Calculated properties

β-Si3N4 [P63/m], interstitial Si, charge -1, spin 1/2, about Cs symmetry, nucleus: N with 3 Si at 1.73 to 1.75 Å, 2.96 Å from the atom with the most spin, mean of 2 alike / DD-PBE0 on HSE06 geometries / isotropic ¹⁴N hyperfine coupling a 3.16 MHz / axial ¹⁴N hyperfine coupling b (A∥ = a + 2b) 1.14 MHz / quadrupole coupling eQVzz/h of ¹⁴N -2.52 MHz / net spin on the atom (in its Voronoi cell) 0.028 electrons
wurtzite gallium nitride, interstitial Fe, charge +2, spin 2, about Cs symmetry, nucleus: N with 4 Ga at 1.97 to 2.00 Å, 2.45 Å from the atom with the most spin, mean of 2 alike / r2SCAN on HSE06 geometries (remark: in a test radical the isotropic part was over 25% off the all-electron value) / isotropic ¹⁴N hyperfine coupling a 4.83 MHz / axial ¹⁴N hyperfine coupling b (A∥ = a + 2b) 0.89 MHz
wurtzite aluminum nitride [#186], nitrogen–aluminum divacancy (V_N–V_Al), charge -1, spin 1/2, about Cs symmetry, nucleus: N with 4 Al at 1.85 to 1.91 Å, 1.85 Å from the atom with the most spin, mean of 2 alike, the lower in isotropic coupling's size of 2 such / DD-PBE0 on HSE06 geometries / isotropic ¹⁴N hyperfine coupling a 5.24 MHz / axial ¹⁴N hyperfine coupling b (A∥ = a + 2b) 1.35 MHz / quadrupole coupling eQVzz/h of ¹⁴N 0.50 MHz / net spin on the atom (in its Voronoi cell) 0.025 electrons
Si2N2O [Cmc21], vacancy of N next to a vacancy of Si, charge +1, spin 1, about C1 symmetry, nucleus: N with 2 Si at 1.72 Å, with the most spin / r2SCAN on HSE06 geometries (remark: in a test radical the isotropic part was over 25% off the all-electron value) / isotropic ¹⁴N hyperfine coupling a 24.7 MHz / axial ¹⁴N hyperfine coupling b (A∥ = a + 2b) 19.5 MHz